low-density amorphous structure of InGaZnO4 at 4.75 grams per cubic centimetre, O atom (bonded to 2 In and 1 Zn; 3.04 Å from the defect) at interstitial H (charge -1; as H on metal; nearest metals Zn at 1.6 Å, In at 2.5 Å, Zn at 2.7 Å, Zn at 3.0 Å and In at 3.1 Å)
functional: r2SCAN
remark: such values missed their lab check; a learned potential made the glass; usually not the lowest form at this charge; includes a lasting rearrangement of the glass
electric quadrupole coupling constant C_Q of the O-17 nucleus: 5.44 MHz
EFG tensor asymmetry: 0.53